Calculated properties

| formula | symmetry | method | r2SCAN Sommerfeld coefficient [mJ/(mol K²)] |
|---|---|---|---|
| hexagonal PtPb | P6$_{3}$/mmc | r2SCAN with the coupling to phonons | 4.00 |
| tetragonal Zr$_{2}$Nb$_{2}$In | P4/nmm | r2SCAN with the coupling to phonons | 23.55 |
| monoclinic Ti$_{2}$TaMoC$_{4}$ | P2/m | r2SCAN with the coupling to phonons | 11.18 |
| TiNb2C3 | I4/mmm | r2SCAN with the coupling to phonons | 7.64 |
| cubic Nb$_{6}$IrAl | Pm-3 | r2SCAN with the coupling to phonons | 22.36 |
| cubic Nb$_{6}$InSi | F4$_{1}$32 | r2SCAN with the coupling to phonons | 53.91 |
| hexagonal CsNb$_{6}$S$_{8}$ | P-6 | r2SCAN with the coupling to phonons | 7.10 |
| rhombohedral Zr$_{6}$TiN$_{6}$H$_{2}$ | R3m | r2SCAN with the coupling to phonons | 17.26 |
| HgMo$_{6}$S$_{8}$ Chevrel phase | - | r2SCAN with the coupling to phonons | 52.70 |
| Nd9Th | P4/m | r2SCAN with the coupling to phonons | 61.86 |
| cubic Zr$_{3}$Sn | Pm-3m | r2SCAN with the coupling to phonons | 17.92 |
| cubic Nb$_{6}$SiSb | F4$_{1}$32 | r2SCAN with the coupling to phonons | 28.21 |
| monoclinic TbScSe$_{2}$ | C2/m | r2SCAN with the coupling to phonons | 11.13 |
| rhombohedral Zr$_{3}$Nb$_{2}$MoC$_{6}$ | R3m | r2SCAN with the coupling to phonons | 15.37 |
| tetragonal Zr$_{3}$O$_{4}$ | P-4m2 | r2SCAN with the coupling to phonons | 3.94 |
| Ir2Si | Fm-3m | r2SCAN with the coupling to phonons | 8.60 |
| Ni5Be4Si4 | P-43m | r2SCAN with the coupling to phonons | 21.85 |
| NbOsSn | F-43m | r2SCAN with the coupling to phonons | 18.20 |
| ZrTa2C3 | Immm | r2SCAN with the coupling to phonons | 6.73 |
| hexagonal Bi$_{2}$Ta$_{3}$S$_{6}$ | P6$_{3}$/mcm | r2SCAN with the coupling to phonons | 11.58 |
| Ti8C5 | R-3m | r2SCAN with the coupling to phonons | 10.98 |
| rhombohedral ScTi$_{6}$B$_{4}$N$_{5}$ | R3m | r2SCAN with the coupling to phonons | 16.54 |
| hexagonal Hf$_{2}$Zr$_{3}$Ga$_{3}$ | P6$_{3}$/mcm | r2SCAN with the coupling to phonons | 34.32 |
| hexagonal DyPtIn | P-62m | r2SCAN with the coupling to phonons | 11.46 |
| monoclinic Ba$_{6}$IrAu | C2 | r2SCAN with the coupling to phonons | 11.00 |
| rhombohedral Ti$_{3}$Nb$_{9}$AlSb$_{3}$ | R3 | r2SCAN with the coupling to phonons | 104.34 |
| rhombohedral W$_{9}$C$_{4}$ | R32 | r2SCAN with the coupling to phonons | 19.45 |